DFT results

Task: estimate the r2SCAN result for PdIrSb$_4$ [P2$_1$/c].
Answer: mean Ir Bader volume 22.2 Å^3, mean Pd Bader volume 20.2 Å^3 and mean Sb Bader volume 23.6 Å^3

Task: estimate the r2SCAN result for SnSc$_2$Y [Cmcm].
Answer: ρλ along the worst axis 111 ×10⁻¹⁶ Ω m²

Task: estimate the r2SCAN+rVV10 result for InMnYTe$_3$ [P2$_1$/m].
Answer: separation of the two highest valence bands in the VBM spin channel 0.24 eV

Q: What does r2SCAN give for ZrCo4Ge2 [P42/mnm]?
A: The logarithmic volume derivative of the magnetic moment is 0.94 and the bulk modulus is 172 GPa.

Q: What does r2SCAN+rVV10 give for In$_6$ZnSb$_2$ [P-62m]?
A: The electronic density of states at the Fermi level N(E$_F$) is 0.47 per eV per atom.

Task: estimate the HSE06 result for Mg$_3$K$_2$O$_4$ [C2/c].
Answer: computed direct band gap 4.60 eV and computed fundamental gap including spin–orbit effects 4.56 eV

Q: What does r2SCAN give for Ti$_4$C$_3$Sb [P6$_3$/mmc]?
A: The E$_{form}$ is -0.88 eV/atom.

As measured, FeVO4 (P-1) has an optical gap of 2.1 eV.
Q: What does HSE06 give for iron vanadate (FeVO$_4$) [Pnc2]?
A: The computed direct band gap is 3.03 eV.

Q: What does r2SCAN give for Bi$_2$OSe$_2$ [Ibam]?
A: The Bi 6s electron count per atom (filled states) is 1.9, the occupied Bi 6s band centre relative to the VBM is -9.70 eV, the Bi 6p electron count per atom (filled states) is 1.7, the occupied Bi 6p band centre relative to the VBM is -3.23 eV, the O 2p electron count per atom (filled states) is 4.9 and the occupied O 2p band centre relative to the VBM is -3.32 eV.

Q: What does r2SCAN+rVV10 give for Pb3WO6 [P21/c]?
A: The O 2p electron count per atom (filled states) is 4.9 and the occupied O 2p band centre relative to the VBM is -2.83 eV.

Q: What does HSE06 give for Be$_3$Cs$_2$S$_4$ [Ibam]?
A: The computed direct band gap is 4.02 eV and the computed fundamental gap including spin–orbit effects is 3.92 eV.

Q: What does r2SCAN give for Cu$_4$YSi$_3$ [P4/mmm]?
A: The dip position in the reflection spectrum is 520 nm and the R at the reflectance dip is 37 %.